Task: estimate the PBEsol result for the (110) surface of Pt4Ni4Ga (I4/mmm) (11.1 Å film).
Answer: density of electronic states g(E) within roughly 0.2 eV on either side of the Fermi level 1.280 states/eV per atom, spin polarisation in the vicinity of the Fermi level -37.98 % and largest on-site spin moment 0.546 μB

Task: estimate the BEEF-vdW result for a neutral vacancy on the nitrogen sublattice (next to 3 Ge and 1 Si) in Ge3 Hf1 N8 Si2 (R3m) (28-atom cell, from the pure elements) (remark: doubtful: it includes the strain energy of another functional's geometry).
Answer: formation energy 3.3 eV

Q: What does PBEsol give for a nickel-on-silicon substitution (site 2 of 2) in Pd2 Si1 (P31m) (1 in 9) (remark: doubtful)?
A: The ΔE_sub is 2.5 eV.

Q: What does r²SCAN give for a nickel-on-palladium substitution in In1 Pd2 Y2 (P4/mbm) (1 in 12)?
A: The unit-cell parameter a is 7.716 Å, the c is 3.662 Å, the average nearest-neighbor distance at the 9-coordinate dopant site is 2.888 Å and the per-atom volume change ΔV/V0 is -0.802 %.

Q: What does MS1 give for Al3 Ge2 Pt1 Y3 (P-62m)?
A: The density of electronic states g(E) within roughly 0.4 eV on either side of the Fermi level is 0.386 states/eV per atom.

Q: What does HSE06 give for the (110) surface of Y2NiF8 (C2/m) (5.5 Å film)?
A: The magnetization M is 0.2 μ_B/atom.

Q: What does MACE-MPA-0 (machine-learned potential) give for a neutral vacancy on the germanium sublattice (site 8 of 8) in ordered Sn₀.₂Ge₀.₈ (Cm) (30-atom cell, Ge-rich)?
A: The formation energy is 1.0 eV.

Task: estimate the LDA result for Be1 Cu1(110) surface (Pm-3m) (20.7 Å film).
Answer: density of electronic states g(E) within roughly 0.2 eV on either side of the Fermi level 0.259 states/eV per atom